With r²SCAN ΔSCF on r²SCAN+rVV10 geometries, we obtain for a surface Zn atom (bonded to 3 O; 3.0 Å below the surface's top heavy atom) of bare non-crystalline InGaZnO4 (remark: its lab check passed, but had no case like this; one small patch, and a learned potential made the glass) a Zn 2p3/2 core-level shift with respect to the substrate line of 0.32 eV, a Zn 2p3/2 BE shift from the substrate line (initial-state part only) of 0.18 eV and a final-state contribution to the Zn 2p3/2 core-level shift relative to the substrate peak of 0.14 eV.